1. V2Cr3 (space group I4/mmm): MACE-MPA-0 (machine-learned potential) lowest optical phonon at the zone centre (negative if imaginary) 135.8 cm⁻¹
2. MgCd5S2Te4 (space group P3m1), at 3 GPa: r2SCAN lowest optical phonon at the zone centre (negative if imaginary) 15.92 cm⁻¹
3. ordered PbSe$_{0.5}$Te$_{0.5}$ (space group P4/nmm, no. 129): PET-OMat-S (machine-learned potential) lowest optical phonon at the zone centre (negative if imaginary) -38.99 cm⁻¹
4. Ge7Si (space group Cm): SevenNet-0 (machine-learned potential) lowest optical phonon at the zone centre (negative if imaginary) 59.88 cm⁻¹
5. Zn$_{2}$Ag$_{2}$Sr (space group I4/mmm, no. 139): SevenNet-l3i5 (machine-learned potential) (remark: doubtful: it relaxed to a cell whose proportions differ from the given one's by over 8%) lowest optical phonon at the zone centre (negative if imaginary) 61.44 cm⁻¹
6. RhNaCs$_{2}$Cl$_{6}$ (space group Fm$\bar{3}$m, no. 225): PBEsol lowest optical phonon at the zone centre (negative if imaginary) 50.88 cm⁻¹, birefringence (extraordinary less ordinary index) 0.000
7. β-CuCNS (space group P6$_{3}$mc, no. 186), ε$_{biax}$ = -1% in the (10$\bar{1}$0) plane: PBEsol lowest optical phonon at the zone centre (negative if imaginary) 22.56 cm⁻¹, mean electronic relative permittivity 5.061, long-wavelength refractive index (mean over directions) 2.250
8. Y2ScSi6 (space group P6/mmm): HSE06 lowest optical phonon at the zone centre (negative if imaginary) 52.08 cm⁻¹